Co3Cu (P4/mmm), (110) surface, 3.5 Å film by DFT-PBEsol -> work function Φ 4.83 eV
CaPd₂InGa, (100)-cut slab, ~9 Å thick, indexed on the ordered crystal's axes, outermost Ga replaced by Al by HSE12 -> work function Φ 3.81 eV
(001)-oriented orthorhombic Ru₆Al₅P surface (Immm, No. 71), 12.5 Å thick by DFT-PBEsol -> work function Φ 4.82 eV
NbRh (P21/m), (001) surface, 9.7 Å film by GAM -> work function Φ 3.94 eV
(112̄0)-oriented trigonal Y₃AsS₂ surface (P3̄m1, No. 164), 7.9 Å thick by HSE12 -> work function Φ 2.93 eV
(100)-oriented tetragonal UPS surface (P4/nmm, No. 129), 3.7 Å thick by HISS (remark: doubtful: this k-mesh is coarse for a metal) -> work function Φ 5.10 eV
ZrAuGa, (110)-cut slab, t ≈ 13 Å, outermost Ga atoms replaced with In by HSE12+SOC (remark: doubtful: this k-mesh is coarse for a metal) -> work function Φ 4.09 eV
ordered W₀.₅Mo₀.₅S₂, vanadium dopant on a molybdenum site in a sheet, on 1 of 6 sublattice sites by r2SCAN+rVV10 -> work function Φ 5.99 eV
(112̄0)-oriented rhombohedral BaNiGa₂ surface (R3̄m, No. 166), 10.4 Å thick by r2SCAN+SOC -> work function Φ 2.96 eV
(100)-oriented orthorhombic ScAlGe surface (Cmcm, No. 63), 5.9 Å thick by DFT-r2SCAN -> work function Φ 3.89 eV
Au₃Ag₆In₂, (001)-cut slab, ~10 Å thick, indexed on the ordered crystal's axes, outermost Ag replaced by Bi by mBEEF (remark: doubtful) -> work function Φ 4.03 eV
(100)-oriented monoclinic Mg₃Rh₂Zn₄ surface (C2/m, No. 12), 8.3 Å thick by r2SCAN+SOC -> work function Φ 3.78 eV
(010)-oriented orthorhombic LaCo₂Zn₅ surface (Immm, No. 71), 7.2 Å thick by r2SCAN+rVV10 -> work function Φ 4.14 eV
(101̄0)-oriented hexagonal TaIrCo surface (P6₃/mmc, No. 194), 3.7 Å thick by DFT-PBEsol -> work function Φ 4.09 eV
(001)-oriented orthorhombic Hf₃CoGe₂ surface (Pnma, No. 62), 5.1 Å thick by DFT-r2SCAN -> work function Φ 4.17 eV
TaRu₃, (0001)-cut slab, t ≈ 9 Å, outermost Ru atoms replaced with Al by DFT-PBEsol -> work function Φ 4.37 eV